Simulation summary

Calculations on the loss of one F atom from adsorbed BH2F to the Mo(111) surface, leaving BH2* and F* with rev-vdW-DF2 (remark: this method missed its lab check) yield an activation barrier from the adsorbed reactant of 0.09 eV and an energy of the transition state relative to the gas-phase reactant of -1.87 eV.

With r²SCAN+rVV10//rev-vdW-DF2, we obtain for TaF4(ads) → TaF3(ads) + F(ads) on Si-terminated TaSi2(10-12) (remark: the same calculation in rev-vdW-DF2 missed its lab check; the barrier may be far too high, as the path may not begin at the reactant's lowest pose) an activation barrier from the adsorbed reactant of 0.76 eV.

With RPBE//rev-vdW-DF2, we obtain for the reaction Ti(Cp)* → Ti(cyclo[CCHCHCHCH])* + H* on Al-terminated Al3Ti(110) an activation barrier from the adsorbed reactant of 1.90 eV.

With RPBE//rev-vdW-DF2, we obtain for the reaction CH3CH2CH2CH* → CH3CH2CH2C* + H* on Ru(10-11) an activation barrier from the adsorbed reactant of 0.36 eV.

Calculations on the dissociation of SiH3N(C(CH3)(NCH(CH3)2))(CH(CH3)2)* into iPr-amd* and SiH3* on the Co(0001) surface (iPr-amd: N,N'-diisopropylacetamidinate) with r²SCAN+rVV10//rev-vdW-DF2 (remark: the same calculation in rev-vdW-DF2 missed its lab check; the path may rise further; it probably has a faster way to split; only an estimate, as no saddle converged; further bonds break past the saddle) yield an activation barrier from the adsorbed reactant of 0.24 eV and an energy of the transition state relative to the gas-phase reactant of -0.46 eV.

With rev-vdW-DF2, we obtain for the reaction Ir(MeCp)(chd)* → Ir(chd)* + (MeCp)* on Ir(111) precovered with 1.2 (MeCp) per nm² (1.61 nm² cell, chd: 1,3-cyclohexadiene) (remark: this method missed its lab check on clean surfaces' barriers; the path may rise further; only an estimate, as no saddle converged) an activation barrier from the adsorbed reactant of 0.92 eV.

With r²SCAN+rVV10//rev-vdW-DF2, we obtain for the reaction Ti(N(CH3)2)3(Cp)* → Ti(N(CH3)2)3* + (Cp)* on Si-terminated C54-TiSi2(111) (remark: the same calculation in rev-vdW-DF2 missed its lab check; a much lower path may exist; DFT didn't follow the whole path) an activation barrier from the adsorbed reactant of 1.27 eV and an energy of the transition state relative to the gas-phase reactant of -0.09 eV.

Calculations on the reaction Ta(NH3)Cl2* → Ta(NH2)Cl2* + H* on N-terminated ε-TaN(10-11) with r²SCAN+rVV10//rev-vdW-DF2 (remark: the same calculation in rev-vdW-DF2 missed its lab check) yield an activation barrier from the adsorbed reactant of 0.68 eV.